Computed values

* HfZrO$_{4}$ (space group No. 7), oxygen divacancy, an ordered alloy, in its lowest form at each charge: DFT-HSE06 (remark: the supercell may bias an open shell's anisotropy; a charge isn't stable at this strain; not checked against measurements) change in formation energy at +2% biaxial strain in the (001) plane (charge +1, Fermi level at the valence band top) 51 meV
* 4H-SiC, pair made of a B-on-C substitution and an interstitial F atom, in its lowest form at each charge: DFT-HSE06 (remark: a charge isn't stable at this strain; not checked against measurements) change in formation energy at +2% biaxial strain in the (001) plane (charge +1, Fermi level at the valence band top) -315 meV